Calculated properties

According to LDA on r2SCAN+rVV10 geometries, a free-standing (001) film of 6 cation layers cut from polar orthorhombic (Pca21) ZrO2 (polar axis c, 1×2 cell, with 2 × (OH⁻ added on the positive face and H⁺ added on the negative face), doped with 1 Nb for Zr and 1 N for O per 53 Å² cell, dopants in the outermost cation layer at the polarization's negative face) (remark: not checked against measurements) has an energy of solution of Nb from monoclinic NbON, releasing monoclinic ZrO$_2$ of -0.494 eV per Nb.